{"formula": "BeCdGe2Bi4", "sg": "I-4", "xc": "r2SCAN+SOC", "E_f [eV per atom]": 0.2}